First-principles data

| Formula | Symmetry | Case | Theory | Remark | Result |
|---|---|---|---|---|---|
| orthorhombic PtSi | Pnma | (010) surface, 5.5 Å film | AM05 | doubtful: the result may have an error that comes from the set-up or the analysis | D(E) averaged from about 0.4 eV below to about 0.4 eV above E_F 0.464 states/eV per atom |
| InGaSc2N4 | P3m1 | neutral scandium vacancy (V_Sc) (site 2 of 2), 32-atom supercell, referenced to the pure elements | MACE-MPA-0 (machine-learned potential) | - | E_form 7.21 eV |